First-principles data

r2SCAN+rVV10 predicts that one ruthenium atom on an unsupported 1H-WS₂ monolayer with a pair of sulfur vacancies stacked directly above one another in the two faces (remark: this method missed its lab check; the saddle is unconfirmed) has a saddle-point energy for permeation relative to the free atom of -1.22 eV, a ΔE_TS for passing through the sheet (ref. bulk Ru) of 5.46 eV and an E_TS for penetration vs. adatom on the pristine sheet of 1.31 eV.
RPBE on r2SCAN+rVV10 geometries gives one Sb atom on a freestanding ML h-BN membrane with a single B-site vacancy (V_B) (remark: the same calculation in r2SCAN+rVV10 missed its lab check; the top is a crossing of two electronic states) a saddle-point energy for permeation relative to the free atom of -1.37 eV and an E_TS for penetration vs. adatom on the pristine sheet of -1.48 eV.
rev-vdW-DF2 on r2SCAN+rVV10 geometries gives one Mo atom on free-standing monolayer h-BN with a six-atom hole (one ring) whose 6 rim atoms each carry one H (remark: the same calculation in r2SCAN+rVV10 missed its lab check; the top is a crossing of two electronic states) a saddle-point energy for permeation relative to the free atom of -0.07 eV and an E_TS for penetration vs. adatom on the pristine sheet of 0.19 eV.
HSE06+rVV10 on r2SCAN+rVV10 geometries predicts that one silver atom on an unsupported, defect-free monolayer of 1T-HfSe₂ (remark: the same calculation in r2SCAN+rVV10 missed its lab check; may not be converged) has a saddle-point energy for permeation relative to the free atom of 1.25 eV.
HSE06+rVV10 on r2SCAN+rVV10 geometries gives single Cu atom on freestanding 1H-MoTe₂ monolayer with one Te vacancy in the top Te layer (remark: the same calculation in r2SCAN+rVV10 missed its lab check; the highest hop lies on one face, not in the crossing) a saddle-point energy for permeation relative to the free atom of -1.67 eV and an E_TS for penetration vs. adatom on the pristine sheet of -0.17 eV.
r2SCAN+rVV10 predicts that individual Au atom on free-standing graphene with a pore-6 defect (six atoms of one ring removed), its 6 edge atoms each decorated with a single F (remark: this method missed its lab check) has a saddle-point energy for permeation relative to the free atom of 1.20 eV, a ΔE_TS for passing through the sheet (ref. bulk Au) of 5.02 eV and an E_TS for penetration vs. adatom on the pristine sheet of 1.71 eV.
RPBE on r2SCAN+rVV10 geometries gives Na adatom on a free-standing 1T-HfS₂ monolayer containing a single top-layer S vacancy (remark: the same calculation in r2SCAN+rVV10 missed its lab check) a saddle-point energy for permeation relative to the free atom of 1.54 eV and an E_TS for penetration vs. adatom on the pristine sheet of 3.57 eV.
rev-vdW-DF2 on r2SCAN+rVV10 geometries gives Mo/1H-WSe₂ free-standing monolayer with two adjacent top-face Se monovacancies (one Mo atom) (remark: the same calculation in r2SCAN+rVV10 missed its lab check; the top is a crossing of two electronic states) a saddle-point energy for permeation relative to the free atom of -1.22 eV and an E_TS for penetration vs. adatom on the pristine sheet of -0.39 eV.
rev-vdW-DF2 predicts that one lead atom on an unsupported 1H-TaS₂ monolayer with a pair of sulfur vacancies stacked directly above one another in the two faces (remark: the same calculation in r2SCAN+rVV10 missed its lab check) has a saddle-point energy for permeation relative to the free atom of -1.17 eV, a ΔE_TS for passing through the sheet (ref. bulk Pb) of 1.98 eV and an E_TS for penetration vs. adatom on the pristine sheet of 2.62 eV.
r2SCAN+rVV10 predicts that one Pt atom on free-standing monolayer 1H-WSe2 with two neighbouring Se vacancies in the upper face (remark: this method missed its lab check; the path crosses beside the opening) has a saddle-point energy for permeation relative to the free atom of -1.74 eV, a ΔE_TS for passing through the sheet (ref. bulk Pt) of 4.37 eV and an E_TS for penetration vs. adatom on the pristine sheet of 0.95 eV.
rev-vdW-DF2 on r2SCAN+rVV10 geometries gives single Pb atom on freestanding pristine monolayer GaSe (remark: the same calculation in r2SCAN+rVV10 missed its lab check; the top is a crossing of two electronic states) a saddle-point energy for permeation relative to the free atom of 0.79 eV.